* Ga$_{2}$InScN$_{4}$ in #166, V$_{\mathrm{Sc}}^{0}$ center, 32-site supercell: r2SCAN-L total magnetic moment per cell 3 μ_B, largest atomic spin magnetic moment 0.196 μ_B
* YMg$_{5}$Ca$_{2}$ in #139, Ca$_{\mathrm{i}}^{0}$ center, 32-site supercell: DFT-LDA N(E) within ~0.4 eV of E$_{F}$ 0.655 states/eV per atom
* Al$_{2}$Au$_{3}$ in #166, Au$_{\mathrm{i}}^{0}$ center, 35-site supercell: SOGGA N(E) within ~0.4 eV of E$_{F}$ 0.319 states/eV per atom
* layered antiperovskite Li7O2Br3 in I4/mmm: r2SCAN+D3(BJ)-ATM calculated maximum bandgap in the neighbourhood of the Fermi energy 5.421 eV, calculated energy of the lowest unoccupied state relative to the highest occupied state 5.421 eV